crystal	symmetry	system	functional	remark	result
H interstitial in an amorphous Sn-Zn mixed oxide (Sn:Zn = 1:2 by moles of metal)	-	154-atom sample no. 5, Fermi level at the conduction band minimum, against ½H2	HSE06	a learned potential made the glass; not checked against measurements	lowest defect formation energy over all sites, charge state +1 -1.04 eV; defect formation energy at the lowest-energy site (q = -1, only the hydride counted for q = -1) 0.46 eV
zinc blende ZnS	No. 216	interstitial Be atom, in the lowest form on its migration path	HSE06	not checked against measurements	triply degenerate eigenvalue of the elastic dipole tensor (q = +2, E_F = E_v, > 0 for dilatation of the crystal) 8.7 eV